DFT results

Dicarbonyl(cyclopentadienyl)(ethyl)ruthenium adsorbed on a full inhibitor layer of bis(dimethylamino)dimethylsilane (bound by SiMe2(NMe2)2 → SiC6H17N2* + ½ H2; 1.9 per nm²) on bare (0001) face of ruthenium (A = 1.57 nm², P = 10 Pa) was studied in transition-state theory on rev-vdW-DF2//r²SCAN+rVV10 (remark: not checked against measurements; with estimated vibrations), where its log10 of the equilibrium fractional coverage by the intact molecule, ignoring reactions (250 °C) equals -9.8.
Mo(CO)6 adsorbed on a full inhibitor layer of acetylacetone (enol) (bound by Hacac + NH2* → C5H7O2* + NH3; 3.4 per nm²), less one molecule per cell, on amorphous Si3N4 with 4.3 NH2 and 4.3 NH per nm² (1.16 nm² cell, gas at 10 Pa) was studied in transition-state theory on optB88-vdW//r²SCAN+rVV10 (remark: not checked against measurements; one patch of a glass that a learned potential made; the slab has a lower form; with estimated vibrations), where its log10 of the equilibrium fractional coverage by the intact molecule, ignoring reactions (250 °C) equals -4.8.
Aniline adsorbed on amorphous SiO2 with 4.1 F per nm² (1.45 nm² cell, gas at 10 Pa) was studied in transition-state theory on HSE06-D3(BJ)//r²SCAN+rVV10 (remark: not checked against measurements; one patch of a glass that a learned potential made; the slab has a lower form), where its log10 of the equilibrium fractional coverage by the intact molecule, ignoring reactions (250 °C) equals -6.1.
Within transition-state theory on rev-vdW-DF2//r²SCAN+rVV10, RuO4 adsorbed on a full inhibitor layer of acetylacetone (enol) (bound by Hacac → C5H7O2* + ½ H2; 2.7 per nm²) on bare (111) face of copper (A = 1.48 nm², P = 10 Pa) (remark: not checked against measurements; the inhibitors move aside, over an unknown barrier; with estimated vibrations) is found to have a log10 of the equilibrium fractional coverage by the intact molecule, ignoring reactions (250 °C) of 0.0.